Simulation summary

Task: estimate the PET-MAD-S 1.6 (machine-learned potential) result for SnSi4CGe4 in R3m.
Answer: V/N 20.3 Å3/atom

Task: estimate the PET-OMat-S (machine-learned potential) result for hafnium zirconium nitride (HfZrN2) in P3m1.
Answer: V/N 11.9 Å3/atom

Task: estimate the PET-OMat-S (machine-learned potential) result for ruthenium nickel silicide (Ru3NiSi4) in Pm ((100) biaxial strain, ε = -3.6%).
Answer: V/N 12.8 Å3/atom

Q: What does PBEsol give for Nb3MoO8 in Cmmm (-3% biaxial strain in the (100) plane) (remark: doubtful: it relaxed to a cell whose proportions differ from the given one's by over 8%)?
A: The V/N is 10.9 Å3/atom.